Computed values

When an isolated pair of neutral F and La atoms (lowest electronic state found, spin-unrestricted) is calculated with scalar-relativistic PBE0 (remark: unlike r2SCAN's), the difference between the numbers of majority- and minority-spin electrons at 1 Å is 0.00 and the difference between the numbers of majority- and minority-spin electrons at 1.1 Å is 0.00. When an isolated pair of neutral Ca and Hf atoms (lowest electronic state found, spin-unrestricted) is calculated with scalar-relativistic LDA (remark: unlike r2SCAN's), the difference between the numbers of majority- and minority-spin electrons at 1.1 Å is 4, the difference between the numbers of majority- and minority-spin electrons at 1.8 Å is 0.00, the difference between the numbers of majority- and minority-spin electrons at 2 Å is 0.00 and the difference between the numbers of majority- and minority-spin electrons at 2.2 Å is 0.00. We ran scalar-relativistic LDA on the F + Mg system (two neutral atoms in free space) (lowest-lying state found, unrestricted orbitals) (remark: unlike r2SCAN's) and found that its difference between the numbers of majority- and minority-spin electrons at 0.35 Å is 1 and its difference between the numbers of majority- and minority-spin electrons at 0.4 Å is 1. We ran scalar-relativistic MP2 on the Ru + Ag system (two neutral atoms in free space) (lowest-lying state found, unrestricted orbitals) (remark: less sure, as one determinant describes the pair poorly; unlike r2SCAN's) and found that its difference between the numbers of majority- and minority-spin electrons at 0.5 Å is 3. When the Sc + Hg system (two neutral atoms in free space) (lowest-lying state found, unrestricted orbitals) is calculated with scalar-relativistic r2SCAN, the difference between the numbers of majority- and minority-spin electrons at 0.7 Å is 3, the difference between the numbers of majority- and minority-spin electrons at 0.8 Å is 3, the difference between the numbers of majority- and minority-spin electrons at 0.9 Å is 3, the difference between the numbers of majority- and minority-spin electrons at 1 Å is 3, the difference between the numbers of majority- and minority-spin electrons at 1.1 Å is 3 and the difference between the numbers of majority- and minority-spin electrons at 1.2 Å is 3. We ran scalar-relativistic ωB97M-V on the Mo + Ba system (two neutral atoms in free space) (lowest-lying state found, unrestricted orbitals) (remark: unlike r2SCAN's) and found that its difference between the numbers of majority- and minority-spin electrons at 2.2 Å is 2. When the Tc + Os system (two neutral atoms in free space) (lowest-lying state found, unrestricted orbitals) is calculated with scalar-relativistic ωB97M-V (remark: unlike r2SCAN's), the difference between the numbers of majority- and minority-spin electrons at 0.35 Å is 3, the difference between the numbers of majority- and minority-spin electrons at 0.4 Å is 1, the difference between the numbers of majority- and minority-spin electrons at 1.8 Å is 1 and the difference between the numbers of majority- and minority-spin electrons at 2 Å is 1. When an isolated pair of neutral C and Ar atoms (lowest electronic state found, spin-unrestricted) is calculated with scalar-relativistic r2SCAN, the difference between the numbers of majority- and minority-spin electrons at 0.35 Å is 0.00, the difference between the numbers of majority- and minority-spin electrons at 0.4 Å is 0.00, the difference between the numbers of majority- and minority-spin electrons at 0.45 Å is 0.00, the difference between the numbers of majority- and minority-spin electrons at 0.5 Å is 0.00, the difference between the numbers of majority- and minority-spin electrons at 0.6 Å is 2 and the difference between the numbers of majority- and minority-spin electrons at 0.7 Å is 2.